Simulation summary

BaSc₂S₃ in P-3m1, #164, (11-20) surface, slab thickness = 5.7 Å by HSE06 (remark: doubtful: it includes the strain energy of another functional's geometry) => γ_surf 0.75 J m-2
Mg₂C₃ in C2/m, #12, (100) surface, slab thickness = 9.3 Å by r²SCAN => ionization potential (IP) 4.15 eV
Ga2SnI6 in R3, In substituting for Sn, 1 in 4 by LDA => net spin magnetization integrated over the cell 0.999 μB, maximum local spin moment 0.245 μB
MnCo₇ in Fm-3m, #225, neutral C in an interstitial position (Cᵢ), supercell of 32 atoms by r²SCAN => largest atomic shift in the host crystal 0.153 Å
RhPdAs in P4/nmm by r²SCAN => unit-cell edge length a 3.888 Å, c-axis lattice parameter 6.169 Å, D_calc 10.12 g/cm³, mean nearest-neighbor separation 2.413 Å, shortest interatomic distance d_min 2.396 Å
GdAuCu₄ in F-43m, #216, neutral Cu antisite on the Au site (Cu_{Au}), supercell of 24 atoms by HLE17 => mean density of states in a window of roughly ±0.4 eV centred on EF 1.157 states/eV per atom, spin polarisation near the Fermi level -67.77 %, net spin magnetization integrated over the cell 28.84 μB, maximum local spin moment 6.595 μB
Fe3Ni8 in C2/m by SevenNet-0 (machine-learned potential) => atomic volume 11.0 Å^3/atom
CaGa₂Ge in P4/mmm, #123 by r²SCAN => atomic volume 20.0 Å^3/atom
Y2PtSi3 in P6/mmm, Cu substituting for Pt, 1 in 4 by GGA-PBEsol => substitution energy E_sub 1.66 eV
Sn₆Ge₅Si₅ in P3m1, #156, Ga substitutional on Ge (Ga_{Ge}) (site 3 of 5), 1-in-15 replacement by r2SCAN+D3(BJ)-ATM => calculated energy separation between the highest filled and lowest empty states 0.000 eV
Zr4Zn3Al in P4/mmm by LDA (remark: doubtful: it includes the strain energy of another functional's geometry) => heat of formation -0.32 eV per atom
Y₂Pd₆PS₇ in I222, #23, pair in the middle configuration by optB88-vdW (remark: doubtful: it includes the strain energy of another functional's geometry) => pair association energy (negative favors association) 0.084 eV
MnAl in Pm-3m, #221 by HISS => mean density of states in a window of roughly ±0.4 eV centred on EF 0.290 states/eV per atom, spin polarisation near the Fermi level -52.99 %, maximum local spin moment 4.038 μB; vs experiment: MnAl (τ, P4/mmm): ordered moment = 1.94 μB (for Mn)
In₂Ga₂AsSb₃ in Pm, #6, P substitutional on Sb (P_{Sb}) (site 3 of 3), 1-in-12 replacement by r2SCAN+D3(BJ) (remark: doubtful: it includes the strain energy of another functional's geometry) => substitution energy E_sub -0.39 eV
Ti₂HgCl₄ in C2/m, #12, Br substitutional on Cl (Br_{Cl}) (site 2 of 2), 6.25% Br substitution by HSEsol (remark: doubtful: the cells may differ in a second way, such as a distortion that only some of them made, so their differences needn't come from the stated change) => calculated maximum gap around the Fermi energy 0.884 eV, calculated energy separation between the highest filled and lowest empty states 0.884 eV
Nb3MoN4 in Amm2 by MACE-MPA-0 (machine-learned potential) => heat of formation -0.89 eV per atom
Mg₂MnCdS₂Te₂ in Cm, #8 by PBEsol+DMFT => highest long-lived on-site d-electron moment in the paramagnetic (PM) phase 4.830 μB, maximum short-time (τ = 0) d-shell moment 4.848 μB
ThCl4 in I41/a, (100) surface, 9.7 Å film by HISS => electron affinity (EA) 3.46 eV
NaO in Cmce, #64, neutral Na vacancy (V_{Na}), supercell of 32 atoms by DD-PBE0 => calculated maximum gap around the Fermi energy 4.332 eV, calculated energy separation between the highest filled and lowest empty states 1.713 eV, net spin magnetization integrated over the cell 1 μB, maximum local spin moment 0.231 μB
HfIrAl₂ in Cmcm, #63 by HSE06 (remark: doubtful: it includes the strain energy of another functional's geometry) => heat of formation -0.90 eV per atom
La₄Pd₄ZnSn₃ in Pm, #6 by SOGGA (remark: doubtful: it includes the strain energy of another functional's geometry) => formation energy referenced to the Pnma phases of LaPdZn and LaPdSn 11.78 meV/atom
MgZnS₂ in Pmc2₁, #26, (010) surface, slab thickness = 20.3 Å by sX-LDA (remark: doubtful: it includes the strain energy of another functional's geometry) => γ_surf 0.67 J m-2
Ca2AuGa in Amm2, (010) surface, 6.1 Å film by r²SCAN => mean nearest-neighbor separation 2.844 Å, height difference between the highest and lowest nuclei in the film 4.172 Å, shortest interatomic distance d_min 2.584 Å
Ba₂BiTaO₆ in R-3, #148, Se substitutional on Ta (Se_{Ta}), 1-in-4 replacement by SCAN+rVV10 (remark: doubtful) => net spin magnetization integrated over the cell 0.111 μB, maximum local spin moment 0.030 μB
MgCu5 in C2/m, (110) surface, 10.0 Å film by r²SCAN => mean nearest-neighbor separation 2.464 Å, height difference between the highest and lowest nuclei in the film 8.583 Å, shortest interatomic distance d_min 2.401 Å
TiCoPdGa in F-43m, #216, In substitutional on Ga (In_{Ga}), 1-in-8 replacement by GGA-PBEsol (remark: doubtful: the cells may be in different spin or electronic states, so their differences needn't come from the stated change) => net spin magnetization integrated over the cell 0.536 μB
HfSSe, neutral Hf vacancy (next to 2 S and 4 Se) in a sheet, 36-atom cell by HSE06 => calculated maximum gap around the Fermi energy 1.728 eV, calculated energy separation between the highest filled and lowest empty states 1.728 eV
NaCl-type GaN, Sb substitutional on Ga (Sb_{Ga}), 1-in-27 replacement by HSE06 => calculated maximum gap around the Fermi energy 1.278 eV, calculated energy separation between the highest filled and lowest empty states 0.455 eV; vs experiment: undoped GaN (2H, P63mc): band gap = 3.39 eV (direct)
La2Ir2O7 in Fd-3m, F substituting for O (next to 4 La), 1 in 28 by r²SCAN => substitution energy E_sub -0.29 eV
InGa₃Se₄ in Pm-3m, #221 by GGA-PBEsol => atomic volume 21.3 Å^3/atom
Ca₆HfSe₈ in Fm-3m, #225 by GGA-PBEsol => me* 0.50 m_0
Sn₄TeS₇ in P3m1, #156, atomically thin sheet, thickness 1 layer by r2SCAN+D3(BJ) => heat of formation -0.45 eV per atom